First-principles data

compound	space group	system	theory	remark	result
monolayer NbOCl2 (NbOI2 type)	-	at -2% strain along the halogen-bridged axis with the other axis held, uniform polarization reversal at fixed lattice	HSE06 on r2SCAN+rVV10 geometries	not checked against measurements; not at this method's own saddle	switching barrier 43.72 meV per 8-atom cell
a-In–Ga–Zn–O with cation ratio In:Ga:Zn = 5:1:3	-	In atom (bonded to 5 O at 2.02 to 2.20 Å), defect-free, quenched sample 3	HSE06 on r2SCAN geometries	such values missed their lab check, which had only other elements; a learned potential made the glass	QCC C_Q for In-115 -181 MHz
gas-phase dissociation Ta(NMe2) → Ta + NMe2	-	-	B2GP-PLYP-D3(BJ)//ωB97X-D3(BJ)	not checked against measurements; spin-contaminated; an atom's spin-orbit lowering may be too small	BDE(0 K) 3.61 eV
GaAs (gallium monoarsenide)	F-43m	in hydrostatic tension	GGA-PBEsol	-	hydrostatic tensile stress at a mean linear strain of 12% 10.4 GPa; hydrostatic tensile stress at a mean linear strain of 14% 10.6 GPa; hydrostatic tensile stress at a mean linear strain of 16% 10.6 GPa; hydrostatic tensile stress at a mean linear strain of 18% 10.4 GPa
gas-phase DI channel e⁻ + WI3 → 2e⁻ + WI2⁺ + I	-	-	ωB97M-V//ωB97X-D3(BJ)	not checked against measurements	reaction threshold energy from thermochemistry at 0 K 10.78 eV
titanium–selenium neutral-atom pair in isolation	-	lowest electronic state found, spin-unrestricted	scalar-relativistic r2SCAN	-	expectation value of the total spin-squared operator S² at r = 0.25 Å 0.00; expectation value of the total spin-squared operator S² at r = 0.3 Å 0.00; expectation value of the total spin-squared operator S² at r = 0.35 Å 0.00; expectation value of the total spin-squared operator S² at r = 0.4 Å 0.00; expectation value of the total spin-squared operator S² at r = 0.45 Å 0.00; expectation value of the total spin-squared operator S² at r = 0.5 Å 0.00
Cl on O's site in amorphous Ga-Zn oxide (Ga:Zn = 1:5)	-	at an O site originally bonded to Ga at 1.80 Å, Ga at 1.82 Å, Zn at 1.96 Å	HSE	a learned potential made the glass; not checked against measurements; one site in one model; the ion has left its site, so it's more like an interstitial near a neutral vacancy; includes a lasting rearrangement of the glass	(1-/1+) charge transition level below the CBM 0.18 eV
Si (elemental silicon)	-	Sc interstitial (Sc_i), charge +1, spin 1, about C3v symmetry, nucleus: Si with 4 Si at 2.32 to 2.49 Å and 1 Sc at 2.51 Å, 2.51 Å from the atom with the most spin, mean of 3 alike	HSE	the ground state is unsure; the isotropic part lacks core polarization	eigenvalue of A(²⁹Si) closest to zero -23.6 MHz; ²⁹Si A-tensor principal component of second-largest magnitude -24.1 MHz; largest-magnitude principal value of the ²⁹Si hyperfine tensor -29.5 MHz
a single Co adatom on Mo(110) with W in a quarter of its top layer	-	-	r2SCAN+rVV10	this method missed its lab check on metal adatoms; functionals disagree on its spin; the added element's arrangement is assumed	adsorption energy relative to the free atom (negative = bound) -4.349 eV
gaseous CpH	-	name: cyclopentadiene	ωB97M-V without VV10//ωB97X-D3(BJ)	-	permanent dipole moment 0.45 D; electronic contribution to the mean static polarizability 8.54 Å3
amorphous TiO2 film surface with an areal OH density of 4.1/nm²	-	reaction Ru(tmm)(CO)3 → Ru(tmm)(CO)2* + CO (Ru(tmm)(CO)3 = tricarbonyl(trimethylenemethane)ruthenium) at a full inhibitor layer of bis(dimethylamino)dimethylsilane (bound by SiMe2(NMe2)2 + H* → SiC4H12N* + C2H7N; 2.0 per nm²), less one molecule per cell,, 1.46 nm² cell	optB88-vdW//r2SCAN+rVV10	not checked against measurements; one patch of a glass that a learned potential made	ETS − E(separated reactants) 0.70 eV; transition-state energy relative to the adsorbed state 1.65 eV; inhibitor-induced shift in transition-state energy (inhibited minus uninhibited surface, each at its best site) -0.02 eV; E(adsorbed products) − E(separated reactants) 0.47 eV; net reaction energy with reactants and products at infinite separation 0.48 eV
gas-phase dissociative electron attachment e⁻ + Fe(dmbd)(CO)2 → Fe(CO)2⁻ + dmbd	-	dmbd: 2,3-dimethylbutadiene	ωB97M-V//ωB97X-D3(BJ)	not checked against measurements; a ground state's spin is unsure; spin-contaminated	reaction threshold energy from thermochemistry at 0 K 1.09 eV
solid Zr(C9H19O4Si2)2(OSiMe3)2 (C9H19O4Si2 has SMILES C[Si](C)(C)OC(=O)C=C([O-])O[Si](C)(C)C)	-	molecular crystal, space group C2/c, 2 formula units per primitive cell	PBE0-D4//rev-vdW-DF2	the same calculation in rev-vdW-DF2 missed its lab check on differences between like compounds; melting and decomposition are ignored; this method overstates metal-organics' vapor pressures, on average over tenfold; the volume may be wrong, to judge by measurements	base-10 logarithm of the vapor pressure in Pa at 25 °C -3.6; base-10 logarithm of the vapor pressure in Pa at 75 °C 0.2; base-10 logarithm of the vapor pressure in Pa at 125 °C 3.0; base-10 logarithm of the vapor pressure in Pa at 175 °C 5.2; solid–vapour equilibrium temperature at 1 Torr 381 K
bare (110) face of tungsten	-	reaction [C4H12NSi]* + Zr(NMe2)4 → NMe2* + [C4H12NSi]Zr(NMe2)3* (Zr(NMe2)4 = tetrakis(dimethylamido)zirconium) at a full inhibitor layer of bis(dimethylamino)dimethylsilane (bound by SiMe2(NMe2)2 → SiC4H12N* + C2H6N*; 1.3 per nm²), 1.48 nm² cell, gas at 10 Pa	transition-state theory on r2SCAN+rVV10	not checked against measurements; from a constrained structure, not a true saddle; with estimated vibrations	log10 of the forward prefactor in s⁻¹ at 250 °C, with the adsorbed state as the initial state 8.0; log10 of the rate constant from the adsorbed state in s⁻¹ at 250 °C -18.7
wurtzite ZnO	P63mc	As on O's site, charge +1, spin 1, about C1 symmetry, nucleus: Zn with 3 O at 1.92 Å and 1 As at 2.47 Å, 2.47 Å from the atom with the most spin	DD-PBE0 on HSE06 geometries	the isotropic part lacks core polarization	isotropic hyperfine coupling constant of ⁶⁷Zn -4.73 MHz; ⁶⁷Zn anisotropic hyperfine constant b (A∥ = a + 2b) 5.44 MHz
amorphous HfO2 with 6.7 OH per nm²	-	isopropoxodimethylaluminium adsorbed, 1.19 nm² cell	transition-state theory on HSE06-D3(BJ)//r2SCAN+rVV10	not checked against measurements; includes a rearrangement of the surface; one patch of a glass that a learned potential made	Arrhenius desorption activation energy of the intact molecule at 250 °C 2.72 eV; log10 of the molecular desorption rate constant in s⁻¹ at 150 °C -11.6; log10 of the molecular desorption rate constant in s⁻¹ at 250 °C -5.4; log10 of the molecular desorption rate constant in s⁻¹ at 350 °C -1.2; log10 of the molecular desorption rate constant in s⁻¹ at 450 °C 1.9